Calculations on CHOH adsorbed on Rh(211) precovered with 1.7 (MeCp) per nm² (1.78 nm² cell) with optB88-vdW//rev-vdW-DF2 (remark: the same calculation in rev-vdW-DF2 missed its lab check on clean surfaces; the layer has a lower arrangement that the search missed) yield a formation energy w.r.t. CH4(g) + H2O(g) + H2(g) of 0.64 eV.
With rev-vdW-DF2, we obtain for CH2N* on Al-terminated Ni2Al3(10-11) (remark: this method missed its lab check) a formation energy w.r.t. CH4(g) + NH3(g) + H2(g) of 0.16 eV.
Calculations on MoHCp2 adsorbed on Si-terminated Mo5Si3(110) with RPBE//rev-vdW-DF2 (remark: the same calculation in rev-vdW-DF2 missed its lab check) yield a formation energy w.r.t. Mo(s) + CH4(g) + H2(g) of 12.86 eV.
With DFT-HSE06, we obtain for interstitial H near the HfO2/InP(001) interface, the InP being In-terminated (0.5 Å into the amorphous HfO2 from interface 2, the lower cation-terminated (001) face of InP against HfO2, bonded to 1 H at charge +1, bonded to 1 Hf + 1 In at charge -1, Fermi level at the VBM of InP, against H2 molecules) (remark: one site in one model; the defect moves or rebonds away from this site; not checked against measurements) a formation energy of the defect with charge q = +1 of -1.62 eV.
With r2SCAN+rVV10//rev-vdW-DF2, we obtain for C2H5 adsorbed on Al-terminated Al3Ta(110) precovered with 4.3 C2H5 per nm² (1.4 nm² of surface per periodic cell) (remark: the same calculation in rev-vdW-DF2 missed its lab check on clean surfaces) a reaction energy of formation from gaseous CH4 and gaseous H2 of 1.55 eV and an adsorption energy difference from the bare surface (positive if weaker) of 0.37 eV.
Calculations on substitutional hydrogen on an oxygen site, H_O, in amorphous indium tin zinc oxide (In:Sn:Zn = 1:1:1) (averaged over sites, EF = CBM, ½O2 and ½H2 references) with DFT-HSE06 (remark: a learned potential made the glass; not checked against measurements; some of its traps are shallow in r2SCAN, and may ionise in a larger cell; at some sites another trap is over 1 eV lower) yield a formation energy at charge -1 of 4.71 eV.
With HSE06 (relaxed in HSE06), we obtain for F interstitial in amorphous In-Zn-O (In:Zn = 2:1) (site where it relaxes to a fluoride ion in the -1 charge state, F coordinated to two Zn (1.91, 2.22 Å) and one In (2.37 Å), Fermi level at the CBM, referenced to ½F2) (remark: a learned potential made the glass; not checked against measurements; one site in one model; includes a lasting rearrangement of the glass) a formation energy at charge -1 of -3.00 eV.
With HSE06 (relaxed in HSE06), we obtain for Cl_O in amorphous In-Ga-Zn-O (In:Ga:Zn = 3:2:1) (in place of O that had bonds to Ga (1.89 Å), Zn (1.94 Å) and In (2.18 and 2.49 Å), n-type limit (EF at CBM), ½Cl2 and ½O2 reservoirs) (remark: a learned potential made the glass; not checked against measurements; one site in one model; includes a lasting rearrangement of the glass) a formation energy at charge +1 of 2.00 eV.
Calculations on adsorbed TiI on the aluminum-terminated (110) surface of Al3Ti already bearing 5.7 Al(CH3) per square nanometer (1.4 nm² of surface per periodic cell) with RPBE//rev-vdW-DF2 (remark: the same calculation in rev-vdW-DF2 missed its lab check on clean surfaces; the layer rearranges into a lower form than its reference; the search may have missed a lower arrangement of the layer) yield a formation energy w.r.t. Ti(s) + HI(g) + H2(g) of -1.36 eV and an adsorption energy difference from the bare surface (positive if weaker) of 0.13 eV.
With optB88-vdW//rev-vdW-DF2, we obtain for CHCHCCHCHCC* on Al-terminated NiAl(100) (remark: the same calculation in rev-vdW-DF2 missed its lab check) a reaction energy of formation from gaseous CH4 and gaseous H2 of 6.89 eV.
With optB88-vdW//rev-vdW-DF2, we obtain for OOH adsorbed on Mo(110) precovered with 2.9 (CH3)3CN per nm² (1.75 nm² cell) (remark: the same calculation in rev-vdW-DF2 missed its lab check on clean surfaces; an adsorbed state may be short-lived; only a state on top of the layer, and a chemisorbed one may have been missed) a reaction energy of formation from gaseous H2O and gaseous H2 of 4.41 eV.
With HSE06 (relaxed in HSE06), we obtain for F-doped amorphous Ga-Zn-O (one F_O, Ga:Zn = 2:1) (O position with first-shell Ga at 1.84, 1.88 Å and Zn at 1.96 Å in the undefected host, EF at the CB minimum, (1/2)F2 and (1/2)O2 as energy references) (remark: a learned potential made the glass; not checked against measurements; one site in one model) a formation energy at charge -1 of 0.49 eV.
Calculations on Pt(cyclo[CH2CH2CHCHCH2CHCHCH])/Pt(111) with RPBE//rev-vdW-DF2 (remark: the same calculation in rev-vdW-DF2 missed its lab check) yield a formation energy w.r.t. Pt(s) + CH4(g) + H2(g) of 9.44 eV.
Calculations on boron interstitial close to the SiO2/Si3N4 interface (1.1 Å into the amorphous Si3N4 from interface 2, bonded to 1 N + 2 O at charge +3, bonded to 1 N + 1 O + 1 Si at charge -1, Fermi level at the VBM of amorphous Si3N4, against α-rhombohedral B) with DFT-HSE06 (remark: one site in one model; includes a wider rearrangement of the stack; its rebonding leaves an atom further out short of a bond; the defect moves or rebonds away from this site; not checked against measurements) yield a formation energy of the defect with charge q = +2 of -0.35 eV.
Calculations on adsorbed SiH3 on the silicon-terminated (10-12) surface of TaSi2 already bearing 3.9 N(CH3)2 per square nanometer (1.53 nm² of surface per periodic cell) with rev-vdW-DF2 (remark: this method missed its lab check on clean surfaces; the surface itself rearranges; the layer rearranges into a higher form than its reference, and a lower one may exist) yield a reaction energy of formation from gaseous SiH4 and gaseous H2 of -0.38 eV and an adsorption energy difference from the bare surface (positive if weaker) of 0.51 eV.
With optB88-vdW//rev-vdW-DF2, we obtain for Mo(PF3)2 adsorbed on Mo/Si-terminated tetragonal MoSi2(110) (remark: the same calculation in rev-vdW-DF2 missed its lab check; a ligand is bound by another atom than usual) a formation energy relative to Mo(s), HF(g), PH3(g) and H2(g) of -4.59 eV.
With DFT-HSE06, we obtain for H_i in amorphous InGaZnO4 (mean over 6 sites with 1 In + 1 Ga around the site, Fermi level at the conduction band minimum, against ½H2) (remark: a learned potential made the glass; not checked against measurements) a ΔEf for q = -1, considering only hydridic H for q = -1 of 1.23 eV.
Calculations on atomic H adsorbed on Ni/Si-terminated NiSi(111) precovered with 1.9 (EtCp) per nm² (1.54 nm² cell) with rev-vdW-DF2 (remark: this method missed its lab check on clean surfaces) yield a formation energy referenced to gas-phase H2 of -0.60 eV.
With rev-vdW-DF2, we obtain for CFC(O)O adsorbed on Ir(100) (remark: this method missed its lab check) a formation energy with H2O(g), CH4(g), HF(g) and H2(g) as reference species of 3.03 eV.
With HISS, we obtain for H_i close to the Ge(001)–Al2O3 boundary (3.9 Å into the Ge from interface 1, the upper (001) face of Ge against Al2O3, bonded to 2 Ge at charge +1, bonded to 1 Ge at charge -1, Fermi level at the VBM of Ge, against H2 molecules) (remark: one site in one model; not checked against measurements) a formation energy of the defect with charge q = +1 of 1.04 eV, a formation energy of the defect with charge q = 0 of 1.63 eV and a formation energy of the defect with charge q = -1 of 2.22 eV.
Calculations on an O vacancy near the interface of amorphous Al2O3 on ZnO(11-20) (1.7 Å into the amorphous Al2O3 from interface 1, at a site bonded to 3 Al, Fermi level at the VBM of ZnO, against O2 molecules) with HISS (remark: one site in one model; a nearby site is lower; a lower state of another sort isn't counted; a lower structure may be missing; not checked against measurements) yield a formation energy of the defect with charge q = +2 of -1.08 eV.
With RPBE//rev-vdW-DF2, we obtain for SiH3 on Co/Si-terminated CoSi(100) + 1.3 iPr-amd/nm² precoverage (1.56 nm² cell, iPr-amd: N,N'-diisopropylacetamidinate) (remark: the same calculation in rev-vdW-DF2 missed its lab check on clean surfaces) a reaction energy of formation from gaseous SiH4 and gaseous H2 of -0.66 eV.
With DFT-HSE06, we obtain for near-interfacial V_O in an amorphous Y2O3/SiO2 bilayer, both layers amorphous (2.7 Å into the amorphous Y2O3 from interface 1, site bonded to 4 Y, EF at the VBM of amorphous Y2O3, vs. O2 molecules) (remark: one site in one model; the defect moves or rebonds away from this site; a lower structure may be missing; not checked against measurements) a formation energy of the defect with charge q = +2 of -1.66 eV.
Calculations on oxygen vacancy in amorphous indium–hafnium oxide (In:Hf atomic ratio 5:1) (site-averaged, EF at the CBM, relative to ½O2) with HISS (remark: a learned potential made the glass; not checked against measurements; some of its traps are shallow in r2SCAN, and may ionise in a larger cell) yield a formation energy at charge 0 of 3.88 eV.
With HISS, we obtain for O_i point defect near the interface of a-ZrO2 on a-SiO2 (on the a-ZrO2 side, 0.6 Å from interface 1, bonds: 2 O at charge +2, 2 Si and 1 Zr at charge -2, Fermi level at the valence band maximum of a-ZrO2, chemical potential from O2 molecules) (remark: one site in one model; its depth differs with its charge; not checked against measurements) a formation energy of the defect with charge q = +2 of -1.57 eV.
With DFT-HSE06, we obtain for the Al_Si substitutional defect near the Si3N4/Al0.25Ga0.75N interface, polar-face model (1.7 Å into the amorphous Si3N4 from interface 1, the metal face, (0001), of Al0.25Ga0.75N against Si3N4, at a site bonded to 4 N, Fermi level at the VBM of Al0.25Ga0.75N, against fcc Al and Si) (remark: one site in one model; a hybrid's energy for a metal is a doubtful reference; not checked against measurements) a formation energy of the defect with charge q = +1 of 1.06 eV, a formation energy of the defect with charge q = 0 of 1.62 eV and a formation energy of the defect with charge q = -1 of 2.77 eV.
With rev-vdW-DF2, we obtain for CHNH2 adsorbed on Al/Cu-terminated η2-CuAl(001) (axes b < c < a) (remark: this method missed its lab check) a formation energy w.r.t. CH4(g) + NH3(g) + H2(g) of 0.86 eV.
With DFT-HSE06, we obtain for F_O in amorphous In-Ga-Zn-O (In:Ga:Zn = 2:3:1) (O position with first-shell Ga at 1.87, 1.93 Å and In at 2.18 Å in the undefected host, EF at the CB minimum, (1/2)F2 and (1/2)O2 as energy references) (remark: a learned potential made the glass; not checked against measurements; one site in one model) a formation energy at charge -1 of 1.57 eV.
With DFT-HSE06, we obtain for Ge on Si's site near the interface of pseudomorphic Si0.5Ge0.5 on Si(001) (7.5 Å into the Si from interface 1, at a site bonded to 4 Si, Fermi level at the VBM of Si0.5Ge0.5, against Ge and Si) (remark: one site in one model; not checked against measurements) a formation energy of the defect with charge q = 0 of 0.04 eV.
Calculations on a water molecule added to amorphous gallium–zinc oxide (Ga:Zn = 1:1), either intact or as two hydroxyl groups (at a site beside a void where it rests at charge 0 as two hydroxyls, with O bonded to Ga at 1.92 Å, Zn at 2.12 Å, and O bonded to Zn at 2.07 Å, Zn at 2.13 Å, Zn at 2.20 Å, Fermi level at the conduction band minimum, against water vapour) with DD-PBE0 (remark: a learned potential made the glass; not checked against measurements, and a related check on crystals missed; without dispersion; one site in one model; includes a lasting rearrangement of the glass) yield a formation energy at charge 0 of -1.30 eV.
Calculations on NiCl* on NiSi2(111) (Si-terminated) with 15.6 Ni per nm² pre-adsorbed (1.15 nm² of surface per periodic cell) with optB88-vdW//rev-vdW-DF2 (remark: the same calculation in rev-vdW-DF2 missed its lab check on clean surfaces) yield a formation energy w.r.t. Ni(s) + HCl(g) + H2(g) of -0.96 eV and an adsorption energy difference from the bare surface (positive if weaker) of 0.40 eV.
With optB88-vdW//rev-vdW-DF2, we obtain for cyclo[C(CH)CHCHCHCH] adsorbed on Si-terminated HfSi(210) (axes b < c < a) (remark: the same calculation in rev-vdW-DF2 missed its lab check) a reaction energy of formation from gaseous CH4 and gaseous H2 of 6.01 eV.